DFT results

Within GAM, LiSrP (P-6m2) (remark: doubtful) is found to have a static dielectric constant κ of 27.5.
tetragonal Al2Se5 (I4/m, no. 87) (-0.5% (001) biaxial strain) was studied in PBEsol+D3(BJ)-ATM, where its static dielectric constant κ equals 20.3.